Computed values

At the PBEsol ΔSCF on r2SCAN+rVV10 geometries level, a surface O atom (bonded to Ti, and to Ti of the adsorbate; level with the adsorbate-free surface's top heavy atom; one of 2 alike) beside the adsorbed product of the step (O)2TiCl2* + H2O → (O)2TiCl(OH)* + HCl (earlier: TiCl4 binds at O-H and loses Cl as HCl, then the grafted group loses Cl as HCl to another O-H) on hydroxylated anatase TiO2(001), with 4.7 terminal OH per nm² (coverage 0.78 per nm²) (remark: its lab check passed, but had no case like this; the real surface's full reconstruction is left out; the product may have lower forms) shows an O 1s BE (vs. E_vac of the adsorbate-free surface, one-point calibration to experiment) of 536.01 eV and a XPS chemical shift of O 1s from the substrate component of 0.32 eV. According to PBEsol ΔSCF on r2SCAN+rVV10 geometries, a surface O atom (bonded to Si, and to Sn of the adsorbate; 0.3 Å below the adsorbate-free surface's top heavy atom) beside the adsorbed product of the step O-SnCl* + Sb(SiMe3)3 → O-Sn(Sb(SiMe3)2)* + SiMe3Cl (earlier: SnCl2 binds at O-H and loses Cl as HCl) on α-cristobalite SiO2(101) slab with single (Q3) silanols at a coverage of 4.9 nm⁻² (surface concentration Γ = 0.61 nm⁻²) (remark: its lab check passed, but had no case like this; the product may have lower forms; less sure, as electrons probably drifted into a level that the hole pulls down) has an O 1s BE (vs. E_vac of the adsorbate-free surface, one-point calibration to experiment) of 535.97 eV and a XPS chemical shift of O 1s from the substrate component of -1.97 eV. At the HSE06 ΔSCF on r2SCAN+rVV10 geometries level, a surface O atom (bonded to 2 Hf, and to Mo of the adsorbate; 0.3 Å below the adsorbate-free surface's top heavy atom) beside intact adsorbed MoF6 on bare, unpassivated (001) surface of the monoclinic polymorph of HfO2 (surface concentration Γ = 0.95 nm⁻²) (remark: its lab check passed, but had no case like this; the surface is metastable, as it has a lower form; partly dissociated, with a bond stretched by over 18%; at best metastable, as a reacted form is lower; a bond of the surface opens; less sure, as electrons probably drifted into a level that the hole pulls down) shows an O 1s BE (vs. E_vac of the adsorbate-free surface, one-point calibration to experiment) of 537.54 eV and a XPS chemical shift of O 1s from the substrate component of 1.49 eV. According to PBEsol ΔSCF on r2SCAN+rVV10 geometries, a surface O atom (bonded to 2 Al, and to W of the adsorbate; accepting an H bond from O; level with the adsorbate-free surface's top heavy atom; one of 2 alike) beside the adsorbed product of the step O-H* + O-WF5* → (O)2WF4* + HF (earlier: WF6 binds at O-H and loses F as HF) on hydroxylated α-Al2O3(0001) surface with 15.3 bridging OH groups per nm² (surface concentration Γ = 0.73 nm⁻²) (remark: its lab check passed, but had no case like this; the product may have lower forms) has an O 1s BE (vs. E_vac of the adsorbate-free surface, one-point calibration to experiment) of 534.81 eV and a XPS chemical shift of O 1s from the substrate component of 0.47 eV. According to r2SCAN ΔSCF on r2SCAN+rVV10 geometries, a surface O atom (bonded to 2 H and Zr; donating an H bond to O; 0.5 Å above the adsorbate-free surface's top heavy atom) beside reacted 2,2,6,6-tetramethyl-3,5-heptanedione (enol) (split into C11H19O2 (on Zr) and H (on O)) on hydroxylated monoclinic ZrO2(-111), with 4.5 bridging OH per nm² (coverage 0.56 per nm²) (remark: its lab check passed, but had no case like this; other products may be lower) has an O 1s BE (vs. E_vac of the adsorbate-free surface, one-point calibration to experiment) of 538.56 eV, a XPS chemical shift of O 1s from the substrate component of 3.90 eV, an O 1s initial-state shift vs. the substrate line of 2.02 eV and an O 1s core-level shift from the substrate line (final-state part only) of 1.88 eV.